Computed values

Crystal  Space group  Case  Theory  Remark  Result
first intermediate in the aqueous cleavage of the Ge-Ge bond of Ge(OH)3-GeH3 (a cluster model of germanium) by HF with H3O⁺  -  3 further explicit waters, etchant at 1 mol/L, its parts already together, associative path; at this point: adduct  ωB97M-V/SMD//B3LYP-D4  -  Wiberg bond index of the Ge–Ge bond to the leaving group 0.91; intrinsic atomic orbital (IAO) charge on the Ge center 1.36 e; net atomic charge of the leaving Ge from IAO population analysis 0.34 e; Ge-F WBO (newly formed bond) 0.55
Al₃Ni  Pnma, orthorhombic  cementite-type structure, axes c < a < b, in shear on (010) along [001], other stresses relaxed  RPBE  -  Cauchy shear stress at 1.4% shear strain 1.12 GPa; Cauchy shear stress at 3.5% shear strain 2.76 GPa; Cauchy shear stress at 7% shear strain 5.06 GPa; Cauchy shear stress at 10.5% shear strain 6.54 GPa; Cauchy shear stress at 14% shear strain 7.65 GPa; Cauchy shear stress at 17.5% shear strain 7.79 GPa
Co  Fm3̄m, cubic  in shear on (111) along [-1-12], other stresses relaxed  PBEsol  -  ρv² of the slowest elastic wave under 14% shear strain 11.1 GPa
cubic diamond (C)  -  Os at a substitutional site, charge +1, spin 1/2, about D2d symmetry, nucleus: C with 4 C at 1.54 to 1.56 Å, 2.97 Å from the atom with the most spin, mean of 8 alike  PBEsol on HSE06 geometries  not a gapped ground state in this method  ¹³C isotropic hyperfine parameter a_iso -0.93 MHz; anisotropic ¹³C HFC A_aniso (A∥ = A_iso + 2A_aniso) 0.38 MHz; Voronoi spin population of the atom 0.001 electrons
transformation of NH₂OH plus SiH₂(GeH₃)₂ into SiH(GeH₃)₂(ONH₂) plus H₂ under aqueous conditions  -  undissociated molecules at 1 mol/L in pure water, no explicit solvent  r2SCAN-D4/SMD//B3LYP-D4  checked against only a few measurements  Gibbs free energy change for the reaction at 25 °C -41.2 kJ/mol
amorphous Ga-Zn oxide (Ga:Zn = 1:5)  -  O atom (bonded to 1 Ga and 3 Zn; 3.84 Å from the defect) at an O vacancy holding two H (charge +2; as one H on metal and a hydroxyl; the missing O was bonded to 4 Zn; nearest metals Zn at 1.9 Å, Zn at 2.0 Å, Zn at 2.4 Å, Zn at 2.7 Å and Zn at 3.5 Å)  r2SCAN  not checked against measurements; a learned potential made the glass; without the cell's charged background, about 0.2 eV higher per unit of positive charge; with the core hole its sign may differ  ΔE_B(O 1s, initial state) with respect to the pristine-film O average 0.35 eV; initial-state O 1s core-level shift (CLS) from the same atom's binding energy in the pristine structure 0.27 eV
amorphous phase of In-Ga-Zn-O with 2:1:3 cation stoichiometry  -  O atom (bonded to 1 In, 1 Ga and 2 Zn; 3.54 Å from the defect) at interstitial H (charge -1; as H on metal; nearest metals Zn at 1.6 Å, Zn at 1.7 Å, Ga at 2.5 Å, Zn at 2.5 Å and Ga at 3.0 Å)  LAK on r2SCAN geometries  such values missed their lab check; a learned potential made the glass; usually not the lowest form at this charge; the sign means little, as η is near 1  ¹⁷O C_Q -2.27 MHz
zinc blende GaP  -  substitutional O on the P site neighboring substitutional Si on the Ga site, charge +1, spin 1/2, about Cs symmetry, nucleus: Ga with 3 P at 2.33 to 2.36 Å, with the most spin, mean of 2 alike  HSE06  this charge is never the stable one; the isotropic part lacks core polarization  isotropic hyperfine parameter a(⁶⁹Ga) 584 MHz; dipolar hyperfine coupling T(⁶⁹Ga) (A∥ = A_iso + 2T) 52.7 MHz
Si on Ga's site with added H near the interface of Si3N4 on the polar faces of Al0.25Ga0.75N  -  3.2 Å into the Al0.25Ga0.75N from interface 1, the metal face, (0001), of Al0.25Ga0.75N against Si3N4  HSE06  one site in one model; the passivant doesn't stay bonded at the defect; not checked against measurements  binding energy of H in the p-type limit (E_F at the Al₀.₂₅Ga₀.₇₅N VBM, free-atom reference, positive if bound) 3.45 eV; E_bind(H) (isolated-atom reference, exothermic positive, E_F at midgap of Al₀.₂₅Ga₀.₇₅N) 1.59 eV
substitutional F on the O site in amorphous Ga-Zn-O (Ga:Zn = 1:1)  -  at an O site originally bonded to Ga at 1.86 Å, Ga at 1.87 Å, Zn at 1.93 Å  HISS  a learned potential made the glass; not checked against measurements; one site in one model  Fermi level, counted upwards from the conduction band minimum, at which the ion takes two electrons and parts into a neutral O vacancy and a distant ion (charge +1) -0.58 eV
an extra Ta atom in amorphous MoN  -  relaxed from the largest voids, mean over sites  PBEsol on r2SCAN geometries  the same calculation in r2SCAN missed its lab check; a learned potential made the glass; some hops end in hardly any well; an estimate, as the glass settled further at some sites; other atoms move most in some hops; single hops understate the barrier to diffusion  E_sol at the saddle point of the easiest hop, referenced to bulk Ta 0.28 eV
gas-phase conversion of SiH₂(OCH₃)₂ to SiH₃OCH₃ via protonolysis by H₂ with release of CH₃OH  -  -  transition-state theory with Eckart tunneling on PBE0-D3(BJ)//ωB97X-D3(BJ)  the same calculation in ωB97M-V missed its lab check on rates  log10(k_∞/cm³ molecule⁻¹ s⁻¹) at 100 °C -40.2; log10(k_∞/cm³ molecule⁻¹ s⁻¹) at 200 °C -34.3; log10(k_∞/cm³ molecule⁻¹ s⁻¹) at 300 °C -30.4; log10(k_∞/cm³ molecule⁻¹ s⁻¹) at 400 °C -27.6
amorphous HfO₂ with 6.7 F atoms/nm²  -  Zn atom (bonded to 2 C, and to Hf of the surface) of intact adsorbed ZnEt2, coverage 0.84 per nm²  HSE06 ΔSCF on r2SCAN+rVV10 geometries  not checked against measurements; one small patch, and a learned potential made the glass; the surface is metastable, as it has a lower form; a bond of the surface opens  core-level Zn 2p3/2 binding-energy shift relative to Zn bonded to 2 C in gaseous ZnEt2 -0.69 eV
Si vacancy near the SiO₂ interface with fully relaxed (001)-oriented Si₀.₅Ge₀.₅  -  4.9 Å into the Si0.5Ge0.5 from interface 2, at a site bonded to 2 Ge + 2 Si  TASK  one site in one model; a metastable level in HSE06; a nearby site is lower; a lower state of another sort isn't counted; the same calculation in HSE06 missed its lab check  E_t − E_v (0/-1), Si₀.₅Ge₀.₅ 0.49 eV
rutile TiO2  P42/mnm  F on O's site next to F on O's site, charge 0, spin 1, about C2 symmetry, nucleus: O with 3 Ti at 1.87 to 2.02 Å, 2.02 Å from the atom with the most spin, mean of 2 alike  HSE06  the sign means little, as η is near 1  ¹⁷O NQCC 1.29 MHz; η 0.93
adsorbed Al(CH₃)Cl₂ → adsorbed Al(CH₃)Cl + adsorbed Cl on η2-CuAl(001) with Al/Cu termination, lattice axes labelled so that b < c < a  -  -  r2SCAN+rVV10//rev-vdW-DF2  this method puts whole depositions too far uphill  ΔE_r (each adsorbed species calculated separately) 0.39 eV
HfO2/SiO2 on Si(110)  -  Hf atom (bonded to 5 O at 1.97 to 2.22 Å; 2.3 Å from the defect's centre; 1.4 Å into the amorphous HfO2 from the SiO2/HfO2 interface nearest the channel's upper face) at an O vacancy (charge 0; 0.6 Å into the amorphous SiO2 from the SiO2/HfO2 interface nearest the channel's upper face) in a stack  PBEsol ΔSCF on HSE06 geometries  atoms' shifts narrowly missed their lab check; one small model of the interface; without the defect, a final state kept from drawing electrons into an empty level; a final state kept from drawing electrons into an empty level; the frozen core made Hf's shifts 21% too large in test molecules  change in the same atom's Hf 4f binding energy on introducing the defect -0.36 eV; Hf 4f ΔBE, initial-state part (with defect minus without, same atom) -0.13 eV; core-hole screening contribution to the Hf 4f shift with respect to the same atom in the absence of the defect -0.23 eV
rock salt MgO  -  substitutional Ga on the Mg site neighboring a Mg vacancy defect, charge 0, spin 1/2, about Cs symmetry, nucleus: O with 6 Mg at 2.08 to 2.14 Å, 2.93 Å from the atom with the most spin  r2SCAN on HSE06 geometries  HSE06, which gave the structure, may spread the hole too far  ¹⁷O NQCC -0.86 MHz; Voronoi spin population of the atom 0.040 electrons
fully H-terminated Si(110) surface dosed with a further 6.4 H atoms per nm²  -  recoil ejection of SiH3 from the surface, kick along the outward normal to the group SiH3 as a whole, which has 1 Si-Si bond to the surface and whose Si lies 1.36 Å below the highest atom, 1.25 nm² cell at 0 K, one trajectory after a recoil of 5.11 eV  r2SCAN molecular dynamics  -  SiH₃ displacement along the outward normal at t = 9.19 fs 0.51 angstrom; SiH₃ displacement along the outward normal at t = 19.71 fs 1.04 angstrom; SiH₃ displacement along the outward normal at t = 31.65 fs 1.56 angstrom; SiH₃ displacement along the outward normal at t = 44.49 fs 2.02 angstrom; SiH₃ displacement along the outward normal at t = 62.03 fs 2.53 angstrom; SiH₃ displacement along the outward normal at t = 84.03 fs 3.04 angstrom
zircon-type O₄SiZr  -  interstitial Au  r2SCAN  this charge state isn't settled  distance between Au and its nearest neighbor Si in the -2 charge state 2.26 angstrom; distance between Au and its nearest neighbor Si in the -4 charge state 2.36 angstrom
adsorbate-free Ir(111)  -  O atom (in C4H10AlO; bonded to C and Al, and to Ir of the surface) of the adsorbed product of the step AlMe2(OiPr) → AlMe(OiPr)* + Me*, coverage 0.98 per nm²  r2SCAN ΔSCF on r2SCAN+rVV10 geometries  its lab check passed, but had no case like this; the product may have lower forms  binding energy of the O 1s photoemission line (zero at the Fermi level, calibrated using one measured line) 530.94 eV
H interstitial in 3:1:2 (In:Al:Zn) amorphous In-Al-Zn oxide  -  charge -1, as a hydroxyl whose O is bonded to In at 2.17 Å, In at 2.25 Å, with the next O 1.95 Å from H  r2SCAN  a learned potential made the glass; this method's wavenumbers just missed their lab check  ω(O-H), harmonic stretch 3390 1/cm; interatomic distance of the O–H bond 0.983 angstrom; net atomic charge of H from Bader analysis 0.59 e
hexagonal La₂O₃  -  substitutional Sn on the La site, charge -2, spin 1/2, about C1 symmetry, nucleus: La with 7 O at 2.32 to 2.81 Å, 4.03 Å from the atom with the most spin, mean of 2 alike  PBEsol on HSE06 geometries  this charge is never the stable one  Voronoi spin population of the atom 0.007 electrons
vacancy-compensated Er-doped Pca2₁ HfO₂, Er on 6.25% of cation sites and vacancies on 1.56% of O sites  -  clamped to the polar phase's (001) plane at +2% biaxial strain, in its own lowest orientation, one quasi-random Hf30Er2O63 cell  PBEsol  not checked against measurements  shortest pseudocubic lattice parameter 4.974 angstrom; middle pseudocubic lattice parameter 5.132 angstrom; largest pseudocubic lattice parameter 5.345 angstrom
sapphire (Al₂O₃)  -  interstitial Ir, charge -2, spin 1/2, about C1 symmetry, nucleus: O with 4 Al at 1.88 to 2.02 Å, 2.51 Å from the atom with the most spin  HSE06  a lower, rearranged state exists  ¹⁷O principal hyperfine coupling constant (smallest in magnitude) -112 MHz; principal component of A(¹⁷O) with the second-largest magnitude -112 MHz; ¹⁷O A-tensor eigenvalue of largest magnitude -153 MHz; core-polarization contribution to the ¹⁷O isotropic hyperfine coupling constant 9.60 MHz
the aqueous cleavage of the Si-N bond of Si(SiH3)3-NHSiH3 (a cluster model of silicon-rich nitride) by F⁻  -  3 further explicit waters, etchant at 1 mol/L, associative path  B3LYP-D4/C-PCM  this method missed its lab check; the vibrations don't confirm a saddle; ωB97M-V's Si-N barriers are far below those from measured etch rates  ΔG at 25 °C from the lower to the upper of the two points defining the ωB97M-V barrier 92.0 kJ/mol
the reaction Ru(chd)(CO)3* → Ru(CO)3* + chd* on Ru(10-15) precovered with 5.9 CO per nm²  -  1.69 nm² cell, chd: 1,3-cyclohexadiene  harmonic transition-state theory on optB88-vdW//rev-vdW-DF2  the same calculation in rev-vdW-DF2 missed its lab check on clean surfaces' barriers; the barrier may be far too high, as the path may not begin at the reactant's lowest pose; any barrier to entering the layer is left out; may be too fast, as any rise to the separated fragments isn't counted; DFT didn't follow the whole path  log₁₀ of the reaction probability per gas-surface collision at 300 °C, without blocking by the layer 0.0
cristobalite-like GeSe₂  I4̄2d, tetragonal  interstitial Mn  HSE06  a lower state may be missing; a further charge may be stable; this method missed its lab check  most positive stable charge state 2 e; lowest stable net charge -2 e
near-interfacial In DB backed by one O and two As in the Al₂O₃/InAs(001) heterostructure (In-terminated substrate)  -  0.5 Å into the InAs from interface 2, the lower cation-terminated (001) face of InAs against Al2O3, Fermi level at the VBM of InAs, against H2 molecules  r2SCAN  one site in one model; not checked against measurements  formation energy starting from the H-saturated site, charge state q = 0 0.12 eV
a single Ni adatom on bare TiC(100)  -  -  transition-state theory on RPBE with r2SCAN+rVV10's prefactor  the same calculation in r2SCAN+rVV10 missed its lab check on barriers; only a scale, as the barrier is under 3 kT  Γ_hop per path in the easiest direction at 250 °C 4.1e+11 s⁻¹; Γ_hop per path in the easiest direction at 400 °C 6.9e+11 s⁻¹
amorphous Si2N2O with 1.7 NH2, 3.4 OH and 3.4 NH per nm²  -  etch step (*N)(*O)2SiF + HCl(g) → (*N)(*O)SiClF + *OH (HCl breaking the Si-O back bond), at the Si that starts bonded to F at 1.59, O at 1.62, O at 1.62 and N at 1.70 Å, whose 1.62 Å bond breaks, 1.18 nm² cell  HSE06-D3(BJ)//r2SCAN+rVV10  one patch of a glass that a learned potential made; one site of one small amorphous model; the surface is metastable, as it has a lower form  theoretical gap between the highest occupied and lowest unoccupied levels of the thin slab before reaction, including surface states 5.28 eV; E_HOMO (slab, before reaction, vs. vacuum) -6.67 eV; slab LUMO energy vs. vacuum before the reaction step -1.39 eV; theoretical thin-slab band gap including surface states at the transition state 5.32 eV
CdTe  F4̄3m, cubic  in shear on (111) along [-1-12], other stresses relaxed  r2SCAN  past the first instability in r2SCAN  d(Cd–Te) of the most stretched bond at shear strain γ = 28% 2.935 angstrom; d(Cd–Te) of the most stretched bond at shear strain γ = 31.5% 2.971 angstrom; d(Cd–Te) of the most stretched bond at shear strain γ = 35% 3.020 angstrom; d(Cd–Te) of the most stretched bond at shear strain γ = 38.5% 3.084 angstrom; d(Cd–Te) of the most stretched bond at shear strain γ = 40.2% 3.123 angstrom; d(Cd–Te) of the most stretched bond at shear strain γ = 42% 3.186 angstrom